Hf5ZnIn4 in P4/mmm, No. 123 | r²SCAN | imaginary dielectric function ε_2 (interband only) at 0.5 eV: 53 | imaginary dielectric function ε_2 (interband only) at 0.75 eV: 38 | imaginary dielectric function ε_2 (interband only) at 1 eV: 23 | imaginary dielectric function ε_2 (interband only) at 1.25 eV: 18 | imaginary dielectric function ε_2 (interband only) at 1.5 eV: 19 | imaginary dielectric function ε_2 (interband only) at 2 eV: 17
C12H12ClNO3 in P-1 | r2SCAN+rVV10 shifted to the HSE06 gap | direct optical absorption onset E_onset at 1 μm⁻¹: 3.51 eV | calculated onset energy in excess of the band gap E_g: 0.00 eV | direct optical absorption onset E_onset at 10 μm⁻¹: 3.53 eV | linear absorption coefficient (direct transitions, 589 nm): 0.00 per μm | ideal solar cell efficiency for a 0.5 μm thick absorber with direct absorption only: 1.2 %
Mg2PtGe2 in C2/m, No. 12 | r²SCAN | avg. Bader charge (Mg): 1.62 e | avg. Bader charge (Pt): -1.86 e | avg. Bader charge (Ge): -0.69 e
LiCeTeSe in R3m, No. 160 | r2SCAN+rVV10 | net magnetic moment μ: 0.00 μB per atom
GaVF6 in R-3, No. 148 | HSE06 | calculated electronic band gap: 3.74 eV
CsRh(SeO4)2 in P-3, No. 147 | r²SCAN | ΔE_hull: 0.0 meV atom⁻¹ | atomisation energy per atom: 3.80 eV/atom | mass density: 4.43 g/cm3
TiVO4 in I41md, No. 109 | r2SCAN+U | net magnetic moment μ: 0.17 μB per atom
Rb4TlNp3Se8 in R-3m, No. 166 | r2SCAN+rVV10 | thallium electric field gradient (V_zz): 3.05 ×10²¹ V/m² | Tl-site field-gradient asymmetry parameter: 0.00
Hf2NbB6 in P6/mmm, No. 191 | r²SCAN | absorption cross section per unit volume of a small sphere in water from 400 to 700 nm: 16 μm²/μm³ | absorption cross section per unit volume of a small sphere in water from 700 to 1350 nm: 6.6 μm²/μm³
CaZn2Al5 in Immm, No. 71 | r²SCAN | λ at the reflectance dip: 720 nm | reflectivity at the bottom of the spectral dip: 63 %
MgV4Sb2(PO4)6 in C2, No. 5 | r2SCAN+U shifted to the HSE06 gap | long-wavelength limit of the optical refractive index n_∞: 1.99 | electronic part of the relative permittivity (ε_el): 3.94 | index of refraction at 589 nm: 2.01 | long-wavelength birefringence: 0.298 | Δn at 589 nm: 0.442 | direct optical absorption onset E_onset at 1 μm⁻¹: 1.34 eV
Tl2Pb3PaSe6 in C2/m | r2SCAN+rVV10 | net magnetic moment μ: 0.08 μB per atom